Computed values

NiNb2 (I4/mcm, No. 140) by DFT-LDA (remark: doubtful: it includes the strain energy of another functional's geometry) → E_form -0.16 eV per atom
GaP (P42/mnm, No. 136) by r2SCAN meta-GGA → E_form -0.43 eV per atom [lab value: GaP (F-43m): formation enthalpy -101 kJ/mol]
In3Mn2 (P4/m, No. 83) by HSE06 hybrid DFT (remark: not the ground state) → E_form 0.02 eV per atom
PtCuAl4 (C2/m) by PET-OMAD-S (machine-learned potential) → E_form -0.51 eV per atom
In4TlI5 (Immm, No. 71) by DFT (PBEsol) → E_form -0.58 eV per atom
Ti2RuCoSi2 (Pmn21) by HSE06 hybrid DFT (remark: doubtful: it includes the strain energy of another functional's geometry) → E_form -0.80 eV per atom
Hf4NbMoC6 (Amm2) by DFT (PBEsol) → E_form -0.60 eV per atom
Li2RbCsSiO4 (P-1, No. 2) by SevenNet-0+D3(BJ) (machine-learned potential) → E_form -2.32 eV per atom